Na2LiMoO3F3 (space group R3, rhombohedral) / CHGNet 0.3.0 (machine-learned potential) (remark: doubtful: the cell and its end members may not have kept one structure) / energy relative to the composition-weighted average of Na3MoO3F3 and Li3MoO3F3 in their R3 forms: -1.399 meV atom⁻¹